First-principles data

r²SCAN gives a Ga atom (with a share of the trapped electrons; neighbours O at 1.89, 1.91 and 1.95 Å; nearest metal Ga at 2.57 Å; 1.49 Å from the defect) at an O vacancy (charge 0; the missing O was bonded to 1 In and 2 Ga; nearest metals Ga at 1.5 Å, Ga at 1.7 Å, In at 2.4 Å, In at 3.2 Å and Ga at 3.6 Å) in InGaZnO4 quenched into the amorphous state at 3 K ps⁻¹ (remark: not checked against measurements; a learned potential made the glass; with the core hole its sign may differ) an initial-state chemical shift of the Ga 1s binding energy from its mean in the defect-free film of 0.58 eV and an initial-state gallium 1s core-electron binding energy minus that of the same atom without the defect of 0.17 eV.